Calculated properties

r2SCAN run on WRe6Pt [P-6m2] finished: E_f = -0.02 eV/atom
r2SCAN run on Mn₃As₂ [Ibam] finished: E_f = -0.43 eV/atom